Formula, System, Method, Remark, Result
ZnO on W(110), -, rev-vdW-DF2, "some starts fell apart, so it may be short-lived", net Bader charge on the adsorbate -0.73 e; work function change on adsorption (one adsorbate per 1.14 nm²) -0.10 eV; highest harmonic wavenumber of the adsorbate 698 cm-1
atomic H adsorbed on Al-terminated θ-CuAl2(001) precovered with 21.9 Cu per nm², 1.46 nm² cell, rev-vdW-DF2, the surface itself rearranges; the layer rearranges into a lower form than its reference; an adsorbed state may be short-lived; the layer is metastable, net Bader charge on the adsorbate -0.31 e; work function change on adsorption 0.11 eV; highest harmonic wavenumber of the adsorbate 1097 cm-1
ring-C6 adsorbed on Ru/Si-terminated CsCl-type RuSi(110), ring-C6: a ring of bare carbon atoms, rev-vdW-DF2, the surface itself rearranges, net Bader charge on the adsorbate -3.38 e; work function change on adsorption (one adsorbate per 0.97 nm²) -0.35 eV; highest harmonic wavenumber of the adsorbate 1223 cm-1
"SiH₄ on mono-H-terminated Si(100)-(2×1), both dimer atoms carrying one H each", molecularly adsorbed at 0.85 per nm², r²SCAN+rVV10, -, net Bader charge on the adsorbate -0.01 e; vacuum level shift on adsorption 0.00 eV
adsorbed H₂S on a bare monoclinic ZrO₂ (1̄11) surface, molecularly adsorbed at 0.75 per nm², r²SCAN+rVV10, "at best metastable, as a reacted form is lower in r2SCAN+rVV10", net Bader charge on the adsorbate 0.03 e; vacuum level shift on adsorption -0.10 eV
CH₄/freestanding 1L-MoS₂ with V_S in the top S plane at a concentration of 1 per 16 sites of that plane, molecularly adsorbed at 0.72 per nm², r²SCAN+rVV10, -, net Bader charge on the adsorbate -0.01 e; vacuum level shift on adsorption -0.01 eV
F on the bare amorphous Al₂O₃ surface, areal density of adsorbates: 0.90 nm⁻², r²SCAN+rVV10, "one small patch, and a learned potential made the glass; a bond of the surface opens", net Bader charge on the adsorbate -0.91 e; vacuum level shift on adsorption -0.06 eV; magnitude of the adsorbate's Hirshfeld spin moment 0.00 μB
"SiH(NMe2)3 adsorbed on hydroxylated hexagonal La2O3(0001), with 10.0 OH per nm²", molecularly adsorbed at 0.83 per nm², r²SCAN+rVV10, "one of several forms of this termination; the surface is metastable, as it has a lower form", net Bader charge on the adsorbate 0.05 e; vacuum level shift on adsorption 0.53 eV
"SiH3(NEt2) adsorbed on Ir(111), with a quarter layer of O in fcc hollows (2×2)", molecularly adsorbed at 0.98 per nm², r²SCAN+rVV10, "at best metastable, as a reacted form is lower in r2SCAN+rVV10", net Bader charge on the adsorbate 0.33 e; work function change on adsorption -1.30 eV
SiHI adsorbed on Si-terminated PtSi(011) (axes b < a < c), -, rev-vdW-DF2, -, net Bader charge on the adsorbate 0.26 e; work function change on adsorption (one adsorbate per 1.58 nm²) 0.14 eV; highest harmonic wavenumber of the adsorbate 2099 cm-1
CH₃Cl on clean Cu(111), molecularly adsorbed at 1.14 per nm², r²SCAN+rVV10, -, net Bader charge on the adsorbate 0.02 e; work function change on adsorption -0.81 eV
atomic Cl adsorbed on Si-terminated tetragonal MoSi2(112) precovered with 4.0 N(CH3)2 per nm², 1.24 nm² cell, rev-vdW-DF2, -, net Bader charge on the adsorbate -0.74 e; work function change on adsorption 0.22 eV; highest harmonic wavenumber of the adsorbate 270 cm-1
"C2H4 adsorbed on hydroxylated wurtzite ZnO(10-10), with 3.0 terminal OH, 3.0 bridging OH and 3.0 H2O per nm²", "coverage 0.75 per nm², intact", r²SCAN+rVV10, -, net Bader charge on the adsorbate 0.01 e; vacuum level shift on adsorption -0.06 eV
cyclo[CH(O)CHCH2CHCHCH] adsorbed on Rh(211), -, rev-vdW-DF2, -, net Bader charge on the adsorbate -0.56 e; work function change on adsorption (one adsorbate per 1.07 nm²) -0.57 eV; highest harmonic wavenumber of the adsorbate 3065 cm-1
Hf(OMe)4 adsorbed on β-Si3N4(0001) with 6.0 NH2 and 6.0 NH per nm², molecularly adsorbed at 0.67 per nm², r²SCAN+rVV10, -, net Bader charge on the adsorbate -0.08 e; vacuum level shift on adsorption 0.24 eV
MoOCl₄ adsorbed on the clean β-Mo₂N(001) surface, molecularly adsorbed at 0.69 per nm², r²SCAN+rVV10, "the surface is metastable, as it has a lower form", net Bader charge on the adsorbate -1.61 e; work function change on adsorption 1.29 eV